Simulation summary

## triclinic NiHI3 [P-1]
r2SCAN+U+rVV10 results
magnetization M: 0.0 μB/atom

## rhombohedral Li2ScPuO6 [R3]
r2SCAN shifted to the HSE06 gap results
RI at 589 nm (polarization ⊥ c): 2.42
RI at 589 nm (along c): 2.45

## tetragonal YZn11 [I41/amd]
r²SCAN results
elastic shear modulus: 53.6 GPa
modulus of elasticity in tension: 136 GPa
Poisson ratio (ν): 0.27
density: 7.36 g/cc
bulk modulus: 96.7 GPa
universal anisotropy: 0.12

## ZrVB4 [Pbam]
r²SCAN results
average Bader charge of Zr: 1.81 e
average Bader charge of V: 1.09 e
average Bader charge of B: -0.72 e

## cubic Cs2RbAsCl6 [Fm-3m]
r2SCAN+rVV10 results
enthalpy of formation: -1.8 eV/atom

## rhombohedral Tl2YGaBr6 [R3]
r2SCAN+rVV10 results
energy above hull (E_hull): 82 meV per atom
cohesion energy: 3.41 eV/atom
density: 5.04 g/cc
ΔH_f (incl. SOC): -1.279 eV/atom

## rhombohedral Sc3IrO [R-3c]
r²SCAN results
average Bader volume per Sc atom: 11.0 Å^3
average Bader volume per Ir atom: 35.7 Å^3
average Bader volume per O atom: 11.9 Å^3

## orthorhombic Mg5Rh6Sn [Cmmm]
r²SCAN results
density of states at the Fermi level: 0.35 per eV per atom

## cubic PdSi64 [P-43m]
r²SCAN results
DOS effective mass m_d* of the conduction band: 0.82 m_0
N_c at room temperature: 1.9e+19 cm^-3
CB1–CB2 separation: 0.12 eV
effective mass of a hole (m*_h): 0.35 m_0
m*_DOS,h: 1.9 m_0
300 K effective density of valence-band states N_V: 6.8e+19 cm^-3

## orthorhombic Y6Cu2Al [Immm]
r²SCAN results
real part of the relative permittivity at 633 nm: -5.5
imaginary part of the dielectric constant at a wavelength of 633 nm: 15

## K2Na2Eu4Ta2O13 [C2/c]
r²SCAN results
elastic constant C46: 3.0 GPa

## rhombohedral Ag2NiNpO6 [R-3]
r2SCAN+U results
Np 5f orbital occupancy per atom: 3.5
normalized first moment of the occupied Np 5f projected density of states about E_F: -2.41 eV
O 2p orbital occupancy per atom: 4.7
normalized first moment of the occupied O 2p projected density of states about E_F: -3.03 eV